rev-vdW-DF2 gives the band of the O-H stretch of weakly hydrogen-bonded OH bonded to Si (the higher in wavenumber of 2 such; one mode per cell) at the reacting site before the step O-HfI3* + H → O-HfI2* + HI (earlier: HfI4 binds at O-H and loses I as HI) on α-cristobalite SiO2(101) with 4.9 single silanols per nm² (1.6 nm² cell) (remark: such values missed their lab check in r2SCAN+rVV10) a band position (harmonic approximation) of 3568 1/cm.
r2SCAN on r2SCAN+rVV10 geometries gives a C atom (in C4H13N2Si; bonded to 3 H and N; C-N 1.45 Å; one of 2 alike) of reacted SiH(NMe2)3 (split into C4H13N2Si (on Ga and N) and C2H6N (on Ga)) on bare GaN(10-10) (coverage 1.01 per nm²) (remark: other products may be lower) a ground-state Bader charge of C of 0.43 e, a Bader atomic charge q(C) in the core-hole final state, hole charge counted of -0.73 e, an extra electrons in the adsorbate's Bader volumes with the core hole relative to the ground state (overestimate of charge transfer) of 0.15 and a spread of the C 1s initial-state shifts across like atoms (highest minus lowest) of 0.07 eV.